First-principles data

compound  symmetry  case  theory  remark  result
MgScPt  P-62m  (10-10) slab, 18.4 Å film  HSE03  -  density of states within about 0.2 eV of the Fermi energy 0.597 states/eV per atom
MoIr3Al2  P4/mmm  (110) slab, 6.1 Å film  DFT (LDA)  -  density of states within about 0.2 eV of the Fermi energy 0.763 states/eV per atom
W2ReS4Se2  Cm  ultrathin sheet, 2 layers  SG4  -  density of states within about 0.2 eV of the Fermi energy 0.551 states/eV per atom
Y3AgZn2  P4/mmm  (110) slab, 10.0 Å film  HISS  -  density of states within about 0.2 eV of the Fermi energy 0.668 states/eV per atom
VCo4Ga3  I4/mmm  (100) slab, 10.0 Å film  DFT-r2SCAN  doubtful: the cell isn't fully relaxed  density of states within about 0.2 eV of the Fermi energy 0.500 states/eV per atom; electron spin polarization in an energy window around EF 0.30 %; maximum atom-resolved spin moment 1.241 μ_B
Ag5Cu4  P-3m1  (10-10) surface, 9.6 Å film  GAM  -  density of states within about 0.2 eV of the Fermi energy 0.272 states/eV per atom
BaSr  P-3m1  (10-10) surface, 7.4 Å film  MS0  doubtful  density of states within about 0.2 eV of the Fermi energy 1.946 states/eV per atom
Al4HfZr2C6  R-3m  (10-11) slab, 8.6 Å film  r2SCAN+SOC  -  density of states within about 0.2 eV of the Fermi energy 0.274 states/eV per atom
Sr2Ca  I4/mmm  (110) slab, 14.5 Å film  AM05  -  density of states within about 0.2 eV of the Fermi energy 1.267 states/eV per atom
NbW  Fd-3m  (111) slab, 14.8 Å film  DFT-r2SCAN  -  density of states within about 0.2 eV of the Fermi energy 0.786 states/eV per atom
SrCa2In2Ge  Cmcm  (010) slab, 11.7 Å film  HISS  -  density of states within about 0.2 eV of the Fermi energy 0.293 states/eV per atom
V5S4  I4/m  (101) slab, 11.8 Å film  r2SCAN+D3(BJ)-ATM  -  density of states within about 0.2 eV of the Fermi energy 0.624 states/eV per atom